{"compound": "trigonal Ni₂Fe₇", "space_group": "P3̄m1, No. 164", "method": "r2SCAN meta-GGA", "stiffness coefficient c11 [GPa]": 329, "stiffness coefficient c12 [GPa]": 139, "stiffness coefficient c13 [GPa]": 100, "stiffness coefficient c33 [GPa]": 340, "stiffness coefficient c44 [GPa]": 78.0, "stiffness coefficient c14 [GPa]": -28.1}
{"compound": "NiAs-type IrSn", "space_group": "P63/mmc", "method": "r2SCAN meta-GGA", "stiffness coefficient c11 [GPa]": 215, "stiffness coefficient c12 [GPa]": 148, "stiffness coefficient c13 [GPa]": 132, "stiffness coefficient c33 [GPa]": 315, "stiffness coefficient c44 [GPa]": 106}
{"compound": "triclinic Fe₂Mg₃O₅", "space_group": "P1̄, No. 2", "method": "r2SCAN+U", "stiffness coefficient c24 [GPa]": 2.6, "stiffness coefficient c25 [GPa]": 1.9, "stiffness coefficient c26 [GPa]": -4.0, "stiffness coefficient c34 [GPa]": 14.0, "stiffness coefficient c35 [GPa]": 12.4, "stiffness coefficient c36 [GPa]": 1.6}
{"compound": "orthorhombic Zn₄PdTi₅", "space_group": "Pmmm, No. 47", "method": "r2SCAN meta-GGA", "stiffness coefficient c44 [GPa]": 98.7, "stiffness coefficient c55 [GPa]": 38.0, "stiffness coefficient c66 [GPa]": 102}
{"compound": "trigonal ZnPd₂Mg₆", "space_group": "P3̄m1, No. 164", "method": "r2SCAN meta-GGA", "stiffness coefficient c11 [GPa]": 123, "stiffness coefficient c12 [GPa]": 49.8, "stiffness coefficient c13 [GPa]": 31.7, "stiffness coefficient c33 [GPa]": 117, "stiffness coefficient c44 [GPa]": 26.4, "stiffness coefficient c14 [GPa]": -14.8}
{"compound": "C6H15ClN2O", "space_group": "P21", "method": "r2SCAN+rVV10", "stiffness coefficient c46 [GPa]": -0.6}
{"compound": "SrBiAs", "space_group": "P21/m", "method": "r2SCAN+rVV10", "stiffness coefficient c44 [GPa]": 12.4, "stiffness coefficient c55 [GPa]": 24.9, "stiffness coefficient c66 [GPa]": 32.5, "stiffness coefficient c15 [GPa]": -3.8, "stiffness coefficient c25 [GPa]": -0.4, "stiffness coefficient c35 [GPa]": 0.9}
{"compound": "CaCoAs", "space_group": "P4/nmm", "method": "r2SCAN meta-GGA", "stiffness coefficient c11 [GPa]": 141, "stiffness coefficient c12 [GPa]": 24.7, "stiffness coefficient c13 [GPa]": 41.4, "stiffness coefficient c33 [GPa]": 98.3, "stiffness coefficient c44 [GPa]": 49.2, "stiffness coefficient c66 [GPa]": 59.9}